Simulation summary

a search for surface states (r2SCAN) predicts that stannite-type HgCu2GeS4 (remark: a narrow gap among heavy atoms, without spin-orbit coupling) has a calculated band gap narrowing due to unoccupied surface states of 0.00 eV, a calculated in-gap extent of occupied surface states above the bulk VBM of 0.00 eV and a calculated energy range of the band gap covered by surface states of 0.00 eV.
a search for surface states (r2SCAN) predicts that Hg2AgBS4 [Pmn2_1] (remark: may differ on a face or cut of like energy) has a calculated band gap narrowing due to unoccupied surface states of 0.00 eV, a calculated in-gap extent of occupied surface states above the bulk VBM of 0.00 eV and a calculated energy range of the band gap covered by surface states of 0.00 eV.
a search for surface states (r2SCAN+rVV10) gives HgCu2SiTe3Se [Cm] (remark: may differ on a face or cut of like energy; a learned potential puts a cut that couldn't be used 0.07 J/m² lower; a narrow gap among heavy atoms, without spin-orbit coupling) a calculated band gap narrowing due to unoccupied surface states of 0.00 eV, a calculated in-gap extent of occupied surface states above the bulk VBM of 0.00 eV and a calculated energy range of the band gap covered by surface states of 0.00 eV.